First-principles data

CsTlH (space group R-3m, No. 166) was studied in HSE06 with spin-orbit coupling, where its energy gap E_g from HSE06 with spin-orbit interaction equals 0.83 eV and its topological bandgap E_g,topo (HSE06) equals 0.83 eV.
Within HSE06 with spin-orbit coupling, Ca2Pb (space group P63/mmc) is found to have an energy gap E_g from HSE06 with spin-orbit interaction of 0.00 eV and an E_inv (HSE06, negative for inverted bands) of -1.43 eV.